Calculated properties

Compound	Theory	C···C distance in the TS, breaking bond [Å]	Modulus of the imaginary harmonic frequency of the transition structure on a rigid slab [cm-1]	q_ads(TS), net Bader charge [e]	ΔZPE‡ (forward) [eV]
CC(O)CHC(CF3)O* fragmentation step giving CHC(CF3)O* + CCO* on an Ru(0001) slab	rev-vdW-DF2	1.73	262	-1.35	-0.11